DFT results

With DFT (PBEsol), we obtain for Zr<sub>3</sub>GaC (#63) a bulk modulus B<sub>0</sub> of 140 GPa. Calculations on PdAuIn<sub>2</sub> (#225) with r2SCAN+rVV10 yield a bulk modulus B<sub>0</sub> of 119 GPa. Calculations on the (11-20) surface of CdIn4Sb4Se (R3m) with r2SCAN+rVV10 yield an ionization potential of 4.90 eV. Calculations on the (001) surface of LuMoO<sub>4</sub>Cl (#2) with DFT (r2SCAN) yield a non-dissociative H<sub>2</sub> adsorption energy with the r2SCAN functional of -0.16 eV. Calculations on Sr<sub>3</sub>Bi<sub>2</sub>O (#55) with hybrid DFT (HSE06) yield a calculated smallest direct gap of 0.28 eV. With DFT (r2SCAN), we obtain for the (102) surface of Y16Al15CrO48 (P-1) a surface energy per unit area of 1.67 J m-2. With r2SCANh, we obtain for Ca<sub>7</sub>SnNb<sub>16</sub>O<sub>32</sub> (#8) a magnetic moment of 0.00 μB/atom. Calculations on Zr<sub>2</sub>AlN MAX phase with DFT (r2SCAN) yield an atomic volume of 16.4 Å3/atom. Calculations on Zr<sub>2</sub>NiAl<sub>3</sub> (#166) with DFT (r2SCAN) yield a formation energy of -0.63 eV/atom. Calculations on the (221) surface of L12 NbZn3 (Pm-3m) with DFT (PBEsol) yield a surface energy per unit area of 2.29 J m-2. Calculations on the (10-13) surface of Pr<sub>2</sub>CuGa<sub>3</sub> (#156) with DFT (r2SCAN) yield a surface energy per unit area of 1.13 J m-2. With hybrid DFT (HSE06), we obtain for Ba<sub>3</sub>V<sub>4</sub>O<sub>13</sub> (#15) a calculated electronic band gap of 4.57 eV.